First-principles data

[r2SCAN+rVV10] O vacancy near the SiO2/Si0.75Ge0.25(001) interface, Si0.75Ge0.25 coherently strained to Si, 2.0 Å into the amorphous SiO2 from interface 1, total charge 0, reaction: Si-Si + HF → Si-F + H-Si (remark: one path at one site in one model; may include a change elsewhere in the stack; not checked against measurements): forward reaction barrier = 1.07 eV, activation energy of the reverse reaction = 2.50 eV, energy difference between final and initial states, E_f − E_i = -1.44 eV
[r²SCAN] a Si dangling bond (backed by two Si and one O) near the interface of SiO2 on Si(001), 1.2 Å into the Si from interface 1, total charge 0, reaction: Si-H + HCl → Si-Cl + H2 (remark: one path at one site in one model; the reactants have a lower arrangement; not checked against measurements): forward reaction barrier = 0.87 eV, energy difference between final and initial states, E_f − E_i = -1.39 eV